## monoclinic Mg$_{4}$Na$_{4}$PSb$_{3}$ (Cm, no. 8)
AM05 results
calculated band gap: 0.5 eV

## orthorhombic Ga$_{2}$NP (Pmn2$_{1}$, no. 31)
HSE06 results
calculated band gap: 0.3 eV